First-principles data

| Formula | System | Theory | Remark | Result |
|---|---|---|---|---|
| boron diffusion along the (20-21)[1-210] symmetric tilt grain boundary in hexagonal close-packed ruthenium | - | DFT-r2SCAN | this method missed its lab check | migration activation energy Em of the B interstitial along [1-210] 0.98 eV; migration activation energy Em of the B interstitial along [10-1-4] 3.32 eV |
| B transport along the coincidence interface of Cu(111) with β-Si3N4(0001) | 9:1 supercell match, relative rotation 0°, with the strain (-0.3% and -0.3%) applied to Si3N4 | DFT-PBEsol | the same calculation in r2SCAN missed its lab check; an idealized interface; a path might leave an antisite behind | migration activation energy Em of the B interstitial along [-101] 1.16 eV; migration activation energy Em of the B interstitial along [1-21] 1.16 eV |